{"formula": "Ba4P2S", "sg": "Cmce", "xc": "HSE06", "formation enthalpy [eV atom⁻¹]": -1.32}
{"formula": "ReO3-type calcium zirconium hexafluoride", "xc": "HSE06", "formation enthalpy [eV atom⁻¹]": -4.03}